First-principles data

Task: estimate the rev-vdW-DF2//r2SCAN+rVV10 result for trichloro(cyclopentadienyl)hafnium adsorbed on a full inhibitor layer of (dimethylamino)trimethylsilane (bound by SiMe3(NMe2) → SiC5H14N* + ½ H2; 1.9 per nm²) on bare Ru(0001) (1.57 nm² cell) (remark: not checked against measurements; it binds more strongly between the inhibitors).
Answer: non-dissociative adsorption energy (negative if bound) -0.45 eV

Q: What does r2SCAN+rVV10 give for HfCl4 adsorbed on a full inhibitor layer of 1,2,4-triazole (bound by triazole + NH2* → C2H2N3* + NH3; 3.4 per nm²) on amorphous Si3N4 surface with 4.3 NH2 nm⁻² and 4.3 NH nm⁻² (1.16 nm² supercell) (remark: not checked against measurements; one patch of a glass that a learned potential made; the slab has a lower form)?
A: The non-dissociative adsorption energy (negative if bound) is -1.63 eV.

Q: What does r2SCAN+rVV10 give for Mo(CO)6 adsorbed on (101) face of α-cristobalite (SiO2) bearing 4.9 chlorine atoms per square nanometer (1.63 nm² supercell) (remark: not checked against measurements)?
A: The non-dissociative adsorption energy (negative if bound) is -0.47 eV.

Q: What does HSE06-D3(BJ)//r2SCAN+rVV10 give for MoO2Cl2 adsorbed on a full inhibitor layer of pivalic acid (bound by tBuCOOH + OH* → C5H9O2* + H2O; 3.6 per nm²), less one molecule per cell, on non-crystalline Al2O3 with 7.2 surface OH groups per square nanometer (1.11 nm² supercell) (remark: not checked against measurements; one patch of a glass that a learned potential made; the slab has a lower form)?
A: The non-dissociative adsorption energy (negative if bound) is -1.18 eV.

Q: What does rev-vdW-DF2//r2SCAN+rVV10 give for bis(cyclopentadienyl)dimethylhafnium adsorbed on a full inhibitor layer of pyridine (bound by pyridine → C5H4N* + ½ H2; 4.7 per nm²) on clean W(110) (1.48 nm² supercell) (remark: not checked against measurements)?
A: The non-dissociative adsorption energy (negative if bound) is -0.58 eV.

Task: estimate the ωB97M-V//r2SCAN+rVV10 result for tetrakis(ethylmethylamido)hafnium adsorbed on a full inhibitor layer of acetic acid (bound by AcOH + OH* → C2H3O2* + H2O; 6.7 per nm²), less one molecule per cell, on amorphous HfO2 with 6.7 OH per nm² (1.19 nm² cell) (remark: not checked against measurements; crowded by its periodic images; one patch of a glass that a learned potential made).
Answer: non-dissociative adsorption energy (negative if bound) -1.13 eV

Task: estimate the optB88-vdW//r2SCAN+rVV10 result for MoO2Cl2 adsorbed on a full inhibitor layer of acetic acid (bound by AcOH → C2H3O2* + ½ H2; 5.6 per nm²) on bare TiN(100) slab (1.78 nm² supercell) (remark: not checked against measurements; the adsorbed precursor is ionized, so this holds only at about one per cell).
Answer: non-dissociative adsorption energy (negative if bound) -0.79 eV